Simulation summary

H3O⁺-assisted hydrolytic B–F bond scission in aqueous [B(OH)2F–F]⁻, 3 additional explicit water molecules, 1 M etchant, dissociative pathway; PBE0-D3(BJ)/SMD//B3LYP-D4 (remark: this method missed its lab check); Gibbs energy of the reactant complex relative to the separated reactants (25 °C) -6.1 kJ/mol; Gibbs energy of the first transition state relative to the separated reactants (B-F breaks and H transfer, 25 °C) 42.6 kJ/mol; Gibbs energy of the intermediate relative to the separated reactants (with the bond broken and nothing in its place, 25 °C) 16.2 kJ/mol; Gibbs energy of the second transition state relative to the separated reactants (B-O forms, 25 °C) 43.4 kJ/mol; Gibbs energy of the product complex relative to the separated reactants (25 °C) 16.7 kJ/mol
GaCl2(H2O)–AsH2 + H2O (aqueous Ga–As cleavage, GaAs cluster model), extra explicit H2O: 3, medium: pure water, reaction: hydrolysis; ωB97M-V/SMD//B3LYP-D4 (remark: this method missed its lab check; includes the metal's uptake of water; the metal may hold too few waters); Gibbs energy of the reactant complex relative to the separated reactants (25 °C) -2.1 kJ/mol; Gibbs energy of the first transition state relative to the separated reactants (H transfer, 25 °C) 66.0 kJ/mol; Gibbs energy of the intermediate relative to the separated reactants (with the bond whole and no new group other than water on the metal, 25 °C) 35.9 kJ/mol; Gibbs energy of the second transition state relative to the separated reactants (Ga-As breaks, 25 °C) 48.8 kJ/mol; Gibbs energy of the product complex relative to the separated reactants (25 °C) 4.3 kJ/mol
the aqueous cleavage of the Ti-N bond of Ti(OH)3-NH2 (a cluster model of the oxidised surface of a nitride of Ti) by HO2⁻ (keeping its O-O bond), 3 further explicit waters, etchant at 1 mol/L, a path on which the metal first binds the new group; ωB97M-V/C-PCM//B3LYP-D4 (remark: this method missed its lab check; includes the metal's uptake of water; the metal may hold too few waters); Gibbs energy of the reactant complex relative to the separated reactants (25 °C) -51.2 kJ/mol; Gibbs energy of the first transition state relative to the separated reactants (Ti-O forms, 25 °C) -1.5 kJ/mol; Gibbs energy of the intermediate relative to the separated reactants (with the bond whole and a new group other than water on the metal, 25 °C) -55.7 kJ/mol; Gibbs energy of the second transition state relative to the separated reactants (Ti-N breaks, 25 °C) -40.3 kJ/mol; Gibbs energy of the product complex relative to the separated reactants (25 °C) -67.2 kJ/mol
oxidation of the Ge–Sn linkage in the GeSn model compound GeH2(OH)–SnH3 with AcOOH in H2O, oxidation in a single elementary step, 1 molar etchant, 3 more waters included explicitly; ωB97M-V/SMD//B3LYP-D4 (remark: this method missed its lab check); Gibbs energy of the reactant complex relative to the separated reactants (25 °C) 15.4 kJ/mol; Gibbs energy of the product complex relative to the separated reactants (25 °C) -372.2 kJ/mol
wet-etch step in which aqueous H2O2 breaks the Ge-O bond of the GeO2 cluster model Ge(OH)3-OGeH3 while keeping its own O-O bond, microsolvated by 3 extra waters, 1 mol/L etchant, associative route; PBE0-D3(BJ)/SMD//B3LYP-D4 (remark: this method missed its lab check); Gibbs energy of the reactant complex relative to the separated reactants (25 °C) 14.1 kJ/mol; Gibbs energy of the first intermediate relative to the separated reactants (adduct, 25 °C) 48.9 kJ/mol; Gibbs energy of the second transition state relative to the separated reactants (H transfer, 25 °C) 53.5 kJ/mol; Gibbs energy of the second intermediate relative to the separated reactants (adduct, 25 °C) 50.4 kJ/mol; Gibbs energy of the third intermediate relative to the separated reactants (adduct, 25 °C) 42.8 kJ/mol; Gibbs energy of the fourth transition state relative to the separated reactants (Ge-O breaks, 25 °C) 50.8 kJ/mol
the aqueous cleavage of the Ge-O bond of Ge(OH)3-OSi(OH)3 (a cluster model of SiGe's oxide) by H2O2 (keeping its O-O bond), 3 further explicit waters, etchant at 1 mol/L, associative path; LC-ωPBE-D3(BJ)/SMD//B3LYP-D4 (remark: this method missed its lab check); Gibbs energy of the reactant complex relative to the separated reactants (25 °C) 15.4 kJ/mol; Gibbs energy of the first transition state relative to the separated reactants (Ge-O forms and H transfer, 25 °C) 54.2 kJ/mol; Gibbs energy of the first intermediate relative to the separated reactants (adduct, 25 °C) 53.2 kJ/mol; Gibbs energy of the second transition state relative to the separated reactants (H transfer, 25 °C) 53.4 kJ/mol; Gibbs energy of the second intermediate relative to the separated reactants (adduct, 25 °C) 51.0 kJ/mol; Gibbs energy of the third transition state relative to the separated reactants (Ge-O breaks, 25 °C) 59.4 kJ/mol
the aqueous cleavage of the W-O bond of WO2(OH)-OWO2OH (a cluster model of WO3) by OH⁻, 2 further explicit waters, etchant at 1 mol/L, hydrolysis; ωB97M-V/SMD//B3LYP-D4 (remark: this method missed its lab check; includes the metal's uptake of water; the metal may hold too few waters; forms with a further bridge, which can be much lower, were left out); Gibbs energy of the reactant complex relative to the separated reactants (25 °C) -100.4 kJ/mol; Gibbs energy of the transition state relative to the separated reactants (W-O breaks, 25 °C) -87.8 kJ/mol; Gibbs energy of the product complex relative to the separated reactants (25 °C) -93.3 kJ/mol
H3PO4-induced splitting of the Si–N bond in a water-solvated silicon nitride cluster (Si(NH2)2(OH)-NH2), microsolvated by 3 extra waters, 1 mol/L etchant, associative route; r2SCAN-D4/SMD//B3LYP-D4 (remark: this method missed its lab check); Gibbs energy of the reactant complex relative to the separated reactants (25 °C) -23.1 kJ/mol; Gibbs energy of the first transition state relative to the separated reactants (Si-O forms and H transfer, 25 °C) -5.1 kJ/mol; Gibbs energy of the first intermediate relative to the separated reactants (adduct, 25 °C) -84.3 kJ/mol; Gibbs energy of the second intermediate relative to the separated reactants (adduct, 25 °C) -84.6 kJ/mol; Gibbs energy of the second transition state relative to the separated reactants (Si-N breaks, 25 °C) -40.8 kJ/mol; Gibbs energy of the product complex relative to the separated reactants (25 °C) -91.5 kJ/mol
aqueous cleavage of the Ge-N bond of Ge(OH)3-NHGeH3 (a cluster model of germanium oxynitride) by OH⁻, microsolvated by 3 extra waters, 1 mol/L etchant, associative route; LC-ωPBE-D3(BJ)/SMD//B3LYP-D4 (remark: this method missed its lab check); Gibbs energy of the reactant complex relative to the separated reactants (25 °C) 10.6 kJ/mol; Gibbs energy of the first transition state relative to the separated reactants (Ge-O forms and H transfer, 25 °C) 38.6 kJ/mol; Gibbs energy of the first intermediate relative to the separated reactants (adduct, 25 °C) 5.4 kJ/mol; Gibbs energy of the second transition state relative to the separated reactants (H transfer, 25 °C) 29.7 kJ/mol; Gibbs energy of the second intermediate relative to the separated reactants (adduct, 25 °C) 14.9 kJ/mol; Gibbs energy of the third transition state relative to the separated reactants (H transfer, 25 °C) 19.1 kJ/mol
aqueous Si-Si cleavage reaction between H3PO4 and the Si(SiH3)(OH)2-SiH3 cluster model of silicon, direct mechanism with no adduct intermediate, 3 additional explicit waters, etchant concentration 1 mol/L; ωB97M-V/C-PCM//B3LYP-D4 (remark: this method missed its lab check); Gibbs energy of the reactant complex relative to the separated reactants (25 °C) 10.9 kJ/mol; Gibbs energy of the transition state relative to the separated reactants (Si-O forms, Si-Si breaks and 3 H transfers, 25 °C) 95.9 kJ/mol; Gibbs energy of the product complex relative to the separated reactants (25 °C) -99.3 kJ/mol
aqueous cleavage of the Si-Si bond of SiH2-SiH2 in the ring SiH2(SiH2)3 (a cluster model of amorphous silicon) by HF, microsolvated by 3 extra waters, 1 mol/L etchant, associative route; LC-ωPBE-D3(BJ)/SMD//B3LYP-D4 (remark: this method missed its lab check); Gibbs energy of the reactant complex relative to the separated reactants (25 °C) 29.4 kJ/mol; Gibbs energy of the first transition state relative to the separated reactants (Si-F forms and 2 H transfers, 25 °C) 77.6 kJ/mol; Gibbs energy of the first intermediate relative to the separated reactants (adduct, 25 °C) 73.7 kJ/mol; Gibbs energy of the second transition state relative to the separated reactants (Si-Si breaks, 25 °C) 81.6 kJ/mol; Gibbs energy of the second intermediate relative to the separated reactants (with the bond broken and a new group on the center, 25 °C) 71.9 kJ/mol; Gibbs energy of the third transition state relative to the separated reactants (2 H transfers, 25 °C) 72.8 kJ/mol
aqueous oxidation of the Ge-Si bond of Ge(SiH3)(OH)2-SiH3 (a cluster model of SiGe) by peracetic acid with HF, microsolvated by 3 additional waters, 1 M etchant with its components preassociated, oxidation via a stepwise route; LC-ωPBE-D3(BJ)/SMD//B3LYP-D4 (remark: this method missed its lab check); Gibbs energy of the reactant complex relative to the separated reactants (25 °C) 20.1 kJ/mol; Gibbs energy of the first transition state relative to the separated reactants (Si-O forms, 25 °C) 79.3 kJ/mol; Gibbs energy of the intermediate relative to the separated reactants (with the bond whole, 25 °C) 72.8 kJ/mol; Gibbs energy of the second transition state relative to the separated reactants (Ge-O forms, Ge-Si breaks, O-O breaks and H transfer, 25 °C) 87.2 kJ/mol; Gibbs energy of the product complex relative to the separated reactants (25 °C) -446.5 kJ/mol